Formula, Symmetry, Case, Method, Remark, Result
SrPd2AsP3, Imm2, "+1.6% biaxial strain in the (010) plane, other dimensions held", HSE06 hybrid DFT, -, E_strain 6.951 meV atom⁻¹; ⟨σ_∥⟩ (tension positive) 3.288 GPa
Ru-Cu compound Ru4Cu, Immm, +2.4% equibiaxial strain in (001), PET-OMat-S (machine-learned potential), -, E_strain 22.15 meV atom⁻¹; ⟨σ_∥⟩ (tension positive) 10.55 GPa
Nb-V-Rh compound NbV4Rh5, P4/mmm, under uniaxial strain of -1.2% in the [100] direction, MACE-MPA-0 (machine-learned potential), -, "E_strain 2.015 meV atom⁻¹; uniaxial stress (+ tensile, − compressive) -3.861 GPa"
MnGa4, Im-3m, -1% biaxial strain in the (110) plane, DFT (PBEsol), not the ground state, E_strain 2.485 meV atom⁻¹; ⟨σ_∥⟩ (tension positive) -2.372 GPa
C14H12O8S4, P-1, +3.6% uniaxial strain along [100], r2SCAN+D3(BJ), -, "E_strain 0.520 meV atom⁻¹; uniaxial stress (+ tensile, − compressive) 0.431 GPa"
Ti-Fe-Ga compound Ti3Fe4Ga, P4/mmm, +1.5% equibiaxial strain in (001), TM, -, E_strain 6.750 meV atom⁻¹; ⟨σ_∥⟩ (tension positive) 6.318 GPa
Mn-Co-In compound Mn2CoIn, F-43m, +2.4% equibiaxial strain in (001), PET-OMat-S (machine-learned potential), -, E_strain 2.735 meV atom⁻¹; ⟨σ_∥⟩ (tension positive) 1.927 GPa
W-Ni compound WNi3, P63/mmc, +2.4% equibiaxial strain in (11-20), MEAM (force field), -, E_strain 18.66 meV atom⁻¹; ⟨σ_∥⟩ (tension positive) 10.86 GPa
SnTi8GeN4O2, Imm2, -1.2% equibiaxial strain in (001), PET-MAD-S 1.6 (machine-learned potential), -, E_strain 3.097 meV atom⁻¹; ⟨σ_∥⟩ (tension positive) -3.748 GPa
Ge2SeTe, Cm, +3% equibiaxial strain in (001), DFT (PBEsol), -, E_strain 9.321 meV atom⁻¹; ⟨σ_∥⟩ (tension positive) 2.020 GPa
Ba3HfTi2O9 (barium hafnium titanium oxide), Amm2, -1.5% equibiaxial strain in (010), PET-OMat-S (machine-learned potential), -, E_strain 5.798 meV atom⁻¹; ⟨σ_∥⟩ (tension positive) -4.571 GPa
Eu2STe, P4/mmm, under uniaxial strain of +2% in the [100] direction, SevenNet-l3i5 (machine-learned potential), -, "E_strain 1.881 meV atom⁻¹; uniaxial stress (+ tensile, − compressive) 0.976 GPa"
La2Ni3ZnSb4 (lanthanum nickel zinc antimonide), P-4m2, under uniaxial strain of -1% in the [110] direction, DFT (PBEsol), -, "E_strain 0.633 meV atom⁻¹; uniaxial stress (+ tensile, − compressive) -0.765 GPa"
ilmenite-type magnesium titanate, -, under uniaxial strain of -4.5% in the [0001] direction, DFT (PBEsol), -, "E_strain 15.54 meV atom⁻¹; uniaxial stress (+ tensile, − compressive) -10.69 GPa"
alpha-magnesium pyrovanadate, -, under uniaxial strain of -1% in the [010] direction, r2SCAN+D3(BJ)-ATM, -, "E_strain 0.524 meV atom⁻¹; uniaxial stress (+ tensile, − compressive) -1.437 GPa"
Nb2Ru3Sn2, R3m, +1.5% shear strain between [1-100] and [11-20], r2SCAN meta-GGA, -, E_strain 1.101 meV atom⁻¹; shear stress component 1.381 GPa
zinc gallium selenide, Fd-3m, "-4.5% strain along [110], no Poisson relaxation", DFT (PBEsol), -, "E_strain 18.61 meV atom⁻¹; uniaxial stress (+ tensile, − compressive) -6.192 GPa"
Al3InPAs3, Pmm2, under uniaxial strain of -1.6% in the [001] direction, GFN1-xTB (tight binding), -, "E_strain 0.632 meV atom⁻¹; uniaxial stress (+ tensile, − compressive) -0.525 GPa"
C2H6Cd, P21/c, sheared by +4.5% between the [010] and [100] axes, rVV10, -, E_strain 0.328 meV atom⁻¹; shear stress component 0.207 GPa
Hg4Cd2S3Se3, Cm, -1.6% equibiaxial strain in (100), r2SCAN meta-GGA, -, E_strain 1.917 meV atom⁻¹; ⟨σ_∥⟩ (tension positive) -0.666 GPa
Pb2SiGe2, Cm, +2% uniaxial strain along [100], r2SCAN meta-GGA, -, "E_strain 2.540 meV atom⁻¹; uniaxial stress (+ tensile, − compressive) 1.476 GPa"
GaZnAsS, R3m, +0.8% equibiaxial strain in (0001), r2SCAN+D3(BJ)-ATM, -, E_strain 1.425 meV atom⁻¹; ⟨σ_∥⟩ (tension positive) 1.332 GPa
stannite ZnAg2SiSe4, -, "-1.5% (001) biaxial strain, out-of-plane dimension fixed", DFT (PBEsol), -, E_strain 4.657 meV atom⁻¹; ⟨σ_∥⟩ (tension positive) -2.008 GPa
Hf2Pt2S3Se5, P3m1, -2% uniaxial strain along [1-100], rev-vdW-DF2, -, "E_strain 3.485 meV atom⁻¹; uniaxial stress (+ tensile, − compressive) -2.442 GPa"